Simulation summary

[DD-PBE0 on HSE06 geometries] orthorhombic hafnia (HfO₂) (space group Pca2₁), (Zr_{Hf} + N_{O}) complex, charge 0, spin 1/2, on the O site with 3 Hf at a mean 2.10 Å, about C1 symmetry, nucleus: Hf with 6 O at 2.04 to 2.26 Å and 1 N at 2.18 Å, 2.18 Å from the atom with the most spin (remark: the electron may be partly the host's own; the isotropic part lacks core polarization): isotropic ¹⁷⁷Hf hyperfine coupling a = -20.3 MHz, axial ¹⁷⁷Hf hyperfine coupling b (A∥ = a + 2b) = -0.44 MHz